Computed values

Compound, Symmetry, Theory, Remark, ΔE_f [eV/atom]
tetragonal CsPbFBr2, "P4/mmm, No. 123", SevenNet-l3i5 (machine-learned potential), -, -1.79
Fe2SeTe, P-3m1, SCAN, doubtful: it includes the strain energy of another functional's geometry, -0.03
hexagonal W2MoSnS8, "P-6m2, No. 187", r2SCAN+rVV10, doubtful: it includes the strain energy of another functional's geometry, -0.73
TiTaO4, Cmmm, rSCAN, doubtful: it includes the strain energy of another functional's geometry, -3.16